Calculated properties

Formula; System; Method; Remark; ¹⁷O quadrupole coupling constant (C_Q) [MHz]
amorphous InGaZnO₄ quenched at 270 K/ps; O atom (bonded to 3 Ga at 1.87 to 1.89 Å), undefected host, quenched structure no. 5; LAK on r2SCAN geometries; "such values missed their lab check; a learned potential made the glass"; 4.77